compound & system & method & remark & result \\
\hline
bixbyite Y2O3 & F_O-F_O associate, charge 0, atom: F with 4 Y at 2.28 to 2.56 Å, 1 F at 2.48 Å and 3 O at 2.77 to 2.88 Å, part of the defect & HSE06 ΔSCF on r2SCAN geometries & such values missed their lab check, which had only other elements & core-level F 1s binding-energy shift (relative to F on O's site at charge +1) -0.56 eV \\
bare monoclinic HfO2(001) & F atom (bonded to W, and to Hf of the surface; F-W 1.96 Å, F-surface Hf 2.36 Å) of intact adsorbed WF6, coverage 0.95 per nm² & r2SCAN ΔSCF on r2SCAN+rVV10 geometries & not checked against measurements; the surface is metastable, as it has a lower form; at best metastable, as a reacted form is lower; a bond of the surface opens & core-level F 1s binding-energy shift (relative to F bonded to W in gaseous WF6) -1.67 eV; initial-state part of the F 1s shift (relative to F bonded to W in gaseous WF6) -0.37 eV; final-state (screening) part of the F 1s shift (relative to F bonded to W in gaseous WF6) -1.30 eV \\
pristine GaN(10-10) & F atom (in F5W; bonded to W; F-W 1.83 Å; one of 3 alike) of the adsorbed product of the step WF6 → WF5* + F*, surface concentration Γ = 1.01 nm⁻² & r2SCAN ΔSCF on r2SCAN+rVV10 geometries & not checked against measurements; the product may have lower forms; less sure, as electrons probably drifted into a level that the hole pulls down & core-level F 1s binding-energy shift (relative to F bonded to W in gaseous WF6) -2.94 eV; final-state (screening) part of the F 1s shift (relative to F bonded to W in gaseous WF6) -1.98 eV \\
bare Si(111), with adatoms and rest atoms (2×2) & F atom (bonded to Si of the surface) of reacted HF (split into F (on Si) and H (on Si)), coverage 0.65 per nm² & r2SCAN ΔSCF on r2SCAN+rVV10 geometries & not checked against measurements; the real surface's full reconstruction is left out; other products may be lower & core-level F 1s binding-energy shift (relative to F bonded to H in gaseous HF) -3.69 eV; initial-state part of the F 1s shift (relative to F bonded to H in gaseous HF) 0.42 eV; final-state (screening) part of the F 1s shift (relative to F bonded to H in gaseous HF) -4.11 eV \\